Ni$_4$CoY (Cmmm) by r²SCAN => volume 13.4 Å³/atom
UTl$_2$Cl$_5$ (Pnma) by r²SCAN+rVV10 => volume 27.9 Å³/atom
Sr2Sc7Hf2In3C2O2N (P4mm) by r²SCAN => volume 19.2 Å³/atom
Nb$_9$As$_4$S$_8$ (P-62m) by B3LYP => volume 18.5 Å³/atom
Li$_2$CsSb (Pmmn) by r²SCAN+rVV10 => volume 31.3 Å³/atom
SnIn$_8$Hg$_2$Se$_3$S$_{13}$ (R3m) by r²SCAN+rVV10 => volume 23.7 Å³/atom
Sn$_2$Sc$_8$BaTe$_8$ (P2/m) by r²SCAN => volume 29.4 Å³/atom
Sr2CoRuO6 (P4/mbm) by GGA-PBEsol => volume 11.4 Å³/atom